HSE06-D3(BJ)//r2SCAN+rVV10 gives p-toluidine adsorbed on amorphous Si3N4 with 4.3 NH2 and 4.3 NH per nm² (1.16 nm² cell) (remark: not checked against measurements; one patch of a glass that a learned potential made; the slab has a lower form) an energy of molecular adsorption, with negative values meaning bound of -1.00 eV.

rev-vdW-DF2//r2SCAN+rVV10 gives RuO4 adsorbed on a full inhibitor layer of butyltrihydroxysilane (bound by Si(nBu)(OH)3 + H* → SiC4H11O2* + H2O; 2.8 per nm²), less one molecule per cell, on a-SiO2 slab with 4.1 surface OH per nm² (cell footprint 1.45 nm²) (remark: not checked against measurements; one patch of a glass that a learned potential made; the slab has a lower form) an energy of molecular adsorption, with negative values meaning bound of -0.52 eV.

optB88-vdW//r2SCAN+rVV10 predicts that tetrakis(dimethylamido)hafnium adsorbed on a full inhibitor layer of butanoic acid (bound by nPrCOOH → C4H7O2* + ½ H2; 6.3 per nm²), less one molecule per cell, on Ru(0001) (clean surface) (cell footprint 1.57 nm²) (remark: not checked against measurements) has an energy of molecular adsorption, with negative values meaning bound of -0.77 eV.

rev-vdW-DF2//r2SCAN+rVV10 predicts that (cyclopentadienyl)tris(dimethylamido)zirconium adsorbed on a full inhibitor layer of aniline (bound by aniline → C6H6N* + ½ H2; 2.0 per nm²), less one molecule per cell, on W(110) (clean surface) (cell footprint 1.48 nm²) (remark: not checked against measurements) has an energy of molecular adsorption, with negative values meaning bound of -1.24 eV.

rev-vdW-DF2//r2SCAN+rVV10 predicts that tricarbonyl(trimethylenemethane)ruthenium adsorbed on a full inhibitor layer of HCOOH (bound by HCOOH → CHO2* + ½ H2; 5.6 per nm²) on bare TiN(100) (1.78 nm² cell) (remark: not checked against measurements) has an energy of molecular adsorption, with negative values meaning bound of -0.46 eV.

HSE06-D3(BJ)//r2SCAN+rVV10 gives tetrakis(dimethylamido)hafnium adsorbed on a full inhibitor layer of butylphosphonic acid (bound by BuPO3H2 + OH* → PC4H10O3* + H2O; 3.3 per nm²) on a-HfO2 slab with 6.7 surface OH per nm² (cell footprint 1.19 nm²) (remark: not checked against measurements; one patch of a glass that a learned potential made) an energy of molecular adsorption, with negative values meaning bound of -0.80 eV.